DFT results

tetragonal Pd5Sn7 [I4mm] by PET-OMat-S (machine-learned potential) => heat of formation -0.42 eV atom⁻¹